DFT results

surface-hydroxylated m-HfO₂(1̄11) (2.3 OH_t and 2.3 OH_br per nm²), surface O atom (bonded to H and Hf, and to Hf of the adsorbate; donating an H bond to Br; 0.1 Å above the adsorbate-free surface's top heavy atom) beside reacted HfBr4 (split into Br3Hf (on Hf and O) and Br (on Hf)), 0.76 nm⁻² coverage by r2SCAN ΔSCF on r2SCAN+rVV10 geometries (remark: its lab check passed, but had no case like this; other products may be lower) → core-level O 1s binding energy (from the vacuum level of the adsorbate-free surface, calibrated to one measured line) 536.66 eV, core-level O 1s binding-energy shift (relative to the substrate's own line) 1.46 eV, initial-state part of the O 1s shift (relative to the substrate's own line) 0.84 eV, final-state (screening) part of the O 1s shift (relative to the substrate's own line) 0.62 eV
bare α-Al2O3(0001), O atom (bonded to C and Ti, and to Al of the surface; one of 3 alike) of intact adsorbed Ti(OiPr)4, coverage 0.73 per nm² by r2SCAN ΔSCF on r2SCAN+rVV10 geometries (remark: its lab check passed, but had no case like this) → core-level O 1s binding energy (from the vacuum level of the adsorbate-free surface, calibrated to one measured line) 536.91 eV, core-level O 1s binding-energy shift (relative to the substrate's own line) 1.58 eV, initial-state part of the O 1s shift (relative to the substrate's own line) 1.78 eV, final-state (screening) part of the O 1s shift (relative to the substrate's own line) -0.20 eV
α-cristobalite SiO₂(101) surface with 4.9 single silanol groups per nm², surface O atom (bonded to H and Si, and to Al of the adsorbate; donating an H bond to O; level with the adsorbate-free surface's top heavy atom) beside intact adsorbed Al2Cl6, 0.61 nm⁻² coverage by r2SCAN ΔSCF on r2SCAN+rVV10 geometries (remark: its lab check passed, but had no case like this; partly dissociated, with a bond stretched by over 18%; at best metastable, as a reacted form is lower) → core-level O 1s binding energy (from the vacuum level of the adsorbate-free surface, calibrated to one measured line) 540.40 eV, core-level O 1s binding-energy shift (relative to the substrate's own line) 2.43 eV, initial-state part of the O 1s shift (relative to the substrate's own line) 2.24 eV, final-state (screening) part of the O 1s shift (relative to the substrate's own line) 0.19 eV